First-principles data

* Mg2CdZnS4 [Pmn21], (010) surface: r²SCAN IP 6.70 eV
* CeSiBO5 [P31], (11-20) surface: r²SCAN (remark: may be polar) γ_surf 0.87 J/m2